Computed values

Task: estimate the HISS result for P substituting for Si, plus added H, near the SiO2/Si(001) interface in structural model 3 (7.7 Å into the Si from interface 1) (remark: one site in one model; a metastable level in HSE06; the passivant doesn't stay bonded at the defect; the same calculation in HSE06 missed its lab check).
Answer: transition level above valence band of Si (+1/0) 0.38 eV